Computed values

Compound & Space group & Case & experiment & Functional & Remark & ε(0) \\
\hline
anatase titania & I4$_{1}$/amd & +1.5% shear strain between [001] and [100] & unstrained TiO2 (anatase, I41/amd): static permittivity = 31 & r²SCAN+D3(BJ)-ATM & doubtful: the differences between the cells may be largely numerical noise or rounding & 45.1 \\
magnesium selenide & Cmc2$_{1}$ & - & - & DFT (r2SCAN) & - & 6.7 \\
magnesium hexafluorostannate & Fm-3m & - & - & DFT (r2SCAN) & - & 4.5 \\
Ba3CaSe4 & Cmmm & - & - & DFT-PBEsol & - & 15.2 \\